Computed values

NaFe2CrOF8 (Pnma) by r2SCAN+U → bulk modulus 48 GPa
SrScCoRuAg (Pm) by r2SCAN meta-GGA (remark: the magnetic order is undecided) → largest atomic moment 2.12 μB, magnetisation 0.21 T, size of the spin polarisation at Fermi level 19 %, lead of parallel spins over the best other order 0.0 meV per magnetic atom
LuScVFe3 (P213) by r2SCAN meta-GGA → volume 16 Å³/atom
CaTiRhAgBi3 (P3m1, No. 156) by r2SCAN meta-GGA (remark: the magnetic order is undecided) → net moment 0.0 μB/atom
NiSi (Pmmn, No. 59) by r2SCAN meta-GGA → shear modulus 81 GPa, Young's modulus 212 GPa; vs observed: NiSi (Pnma): Young's modulus 132 GPa (average for polycrystalline thin film)
Ca2TaCrC2N2 (P63/mmc, No. 194) by r2SCAN meta-GGA → largest atomic moment 1.13 μB, magnetisation 0.00 T, size of the spin polarisation at Fermi level 0.00 %, lead of parallel spins over the best other order -97 meV per magnetic atom
NbMoSn2 (P2/c, No. 13) by r2SCAN meta-GGA → density 6.94 g/cm³, energy above competing phases 56 meV/atom, cohesive energy 4.68 eV/atom, states at Fermi level 0.33 per eV per atom
CoMn2O5 (P-1, No. 2) by r2SCAN+U → volume 11 Å³/atom
Fe2Se3 (Pmmn, No. 59) by r2SCAN+rVV10 → density 4.88 g/cm³, cohesive energy 3.90 eV/atom
RhRu2O6 (P21/c, No. 14) by r2SCAN meta-GGA → volume 10 Å³/atom
AuAs2P (I-42d), (001) surface by r2SCAN+rVV10 → surface energy 0.5 J/m2
AlNb3O6 (P6322) by r2SCAN meta-GGA → net moment 0.0 μB/atom
Fe3Si4O12 (P-1, No. 2) by r2SCAN+U+rVV10 → largest atomic moment 3.91 μB, magnetisation 0.00 T, lead of parallel spins over the best other order -40.7 meV per magnetic atom
Ta4Ge (Pnnm, No. 58) by r2SCAN meta-GGA → net moment 0.0 μB/atom
TiP3N6 (P1) by r2SCAN+rVV10 → largest atomic moment 0.75 μB, magnetisation 0.11 T, lead of parallel spins over the best other order 2 meV per magnetic atom
Ir2AgZn6Al (R-3m, No. 166) by r2SCAN+rVV10 → volume 14 Å³/atom
ScFe3Si2 (P6/mmm, No. 191) by r2SCAN meta-GGA → largest atomic moment 2.21 μB, magnetisation 0.00 T, size of the spin polarisation at Fermi level 0.00 %, lead of parallel spins over the best other order -81 meV per magnetic atom
Fe3As4 (C2/m, No. 12) by r2SCAN+rVV10 → largest atomic moment 1.90 μB, magnetisation 0.00 T, size of the spin polarisation at Fermi level 0.00 %, lead of parallel spins over the best other order -49.4 meV per magnetic atom
Mo4Ir5Ge (P1, No. 1) by r2SCAN meta-GGA → energy of formation -0.3 eV/atom
FeGa3O6 (R3m, No. 160) by r2SCAN+rVV10 → volume 11 Å³/atom
ZnAl2Se4 (Cmcm, No. 63) by a fit to the RPA's screening (on r2SCAN's bands) → inverse range of the screening 1.26 Å⁻¹
CuTe2Cl (P21/c, No. 14) by r2SCAN meta-GGA → energy of formation -0.4 eV/atom
ZnScN (Pmma, No. 51) by r2SCAN meta-GGA → energy of formation -1.4 eV/atom
Mg2Sc2O5 (P2/m, No. 10) by r2SCAN meta-GGA → energy above competing phases 61 meV/atom, cohesive energy 6.26 eV/atom
BeGa2S4 (I-4, No. 82), (101) face by r2SCAN meta-GGA (remark: may be polar) → surface energy 0.6 J/m2
MgHgSe2 (Pmn21) by r2SCAN+rVV10 → bulk modulus 51 GPa
Nd2Zr3N3 (P4/nmm, No. 129) by r2SCAN meta-GGA → density 7.34 g/cm³, energy above competing phases 56 meV/atom, states at Fermi level 0.58 per eV per atom
TiIrP (F-43m, No. 216) by HSE06 hybrid DFT → computed least direct gap 2.16 eV, computed band gap with spin-orbit coupling 1.70 eV
ZrRh4Ir (Cmmm, No. 65), (010) face by r2SCAN meta-GGA → work function 4.6 eV
LaMnHfO5 (Cc, No. 9) by r2SCAN+U → density 7.78 g/cm³, energy above competing phases 67 meV/atom, states at Fermi level 0.06 per eV per atom
SrYSnSb3 (P-3m1, No. 164) by r2SCAN meta-GGA → density 5.65 g/cm³, energy above competing phases 30 meV/atom, cohesive energy 3.65 eV/atom, states at Fermi level 0.22 per eV per atom
Fe2O3 (R-3) by r2SCAN+U → computed least direct gap 2.42 eV; vs observed: Fe2O3 (corundum, R-3c): smallest direct gap 2.58 eV (photoelectrochemical spectral response)